According to HSE06, the (100) Cu2HfS3 surface [#11] (thickness t = 6.0 Å) has an average nearest-neighbor distance of 2.277 angstrom, an extent of the slab's atomic coordinates along the surface normal of 3.755 angstrom and a minimum atomic pair distance r_min of 2.225 angstrom.